| Compound | Symmetry | Case | Method | Remark | a_iso(⁷³Ge) [MHz] | ⁷³Ge axial hyperfine parameter b (defined by A∥ = a + 2b) [MHz] |
|---|---|---|---|---|---|---|
| diamond-cubic Ge | - | N_{Ge}–Ga_{Ge} pair, at the measured lattice, charge -1, spin 1/2, about C3v symmetry, nucleus: Ge with 1 N at 2.08 Å and 3 Ge at 2.50 Å, with the most spin, mean of 3 alike | PBEsol on HSE06 geometries | the cell is far too small for this state; sensitive to the k-mesh; the isotropic part lacks core polarization | -47.5 | -1.55 |
| argutite (GeO2) | - | V_{Ge}–As_{Ge} pair, charge -2, spin 1/2, about C1 symmetry, nucleus: Ge with 6 O at 1.74 to 1.97 Å, 1.91 Å from the atom with the most spin | r²SCAN on HSE06 geometries | the isotropic part lacks core polarization | 10.6 | 0.34 |
| 2H-AlN | - | Ge_{Al}–Ge_{Al} pair, charge +1, spin 1/2, about Cs symmetry, nucleus: Ge with 4 N at 1.94 to 2.20 Å, part of the defect and with the most spin | hybrid DFT (HSE06) | this charge is never the stable one; the isotropic part lacks core polarization | -777 | -6.88 |
| sapphire (Al2O3) | - | Ge_{Al}–Ge_{Al} pair, charge +1, spin 1/2, about C3 symmetry, nucleus: Ge with 6 O at 1.87 to 1.94 Å, part of the defect, 2.84 Å from the atom with the most spin | r²SCAN on HSE06 geometries | this charge is never the stable one; the isotropic part lacks core polarization | 0.38 | -0.12 |
| alpha-quartz SiO2 | P3221 | Ga on Si's site next to Ge on Si's site, charge +1, spin 1, about C1 symmetry, nucleus: Ge with 4 O at 1.70 to 1.83 Å, part of the defect, 1.83 Å from the atom with the most spin | DD-PBE0 on HSE06 geometries | the isotropic part lacks core polarization | 7.71 | 0.23 |
| zinc-blende SiGe | F-43m | Se on Si's site, an ordered alloy, charge +1, spin 1/2, about Td symmetry, nucleus: Ge with 4 Si at 2.40 Å, 3.93 Å from the atom with the most spin, mean of 12 alike | hybrid DFT (HSE06) | the isotropic part lacks core polarization | -2.08 | -0.11 |